r²SCAN predicts that Cs2Sn(IO3)6 (R-3) has a mass-specific isochoric heat capacity at 298 K of 0.369 J g⁻¹ K⁻¹.
r²SCAN gives CaB2C6 (Fmm2) a mass-specific isochoric heat capacity at 298 K of 0.736 J g⁻¹ K⁻¹.